Calculated properties

1. hexagonal HfZr₂B₆ in P6/mmm: DFT-r2SCAN formation enthalpy -1.07 eV atom⁻¹